Simulation summary

YWO4 (Cmmm), (010) surface
functional: r²SCAN
E_vac − E_VBM: 4.33 eV

β-trizinc bis(orthophosphate) (No. 14)
functional: HSE
theoretical VBM–CBM gap: 5.51 eV

Sr15In16SnO40 (No. 1)
functional: r²SCANh
E_form: -2.29 eV atom⁻¹

In3Mo15S19 (No. 11)
functional: r²SCAN
modulus of rigidity: 24 GPa
Young modulus: 63 GPa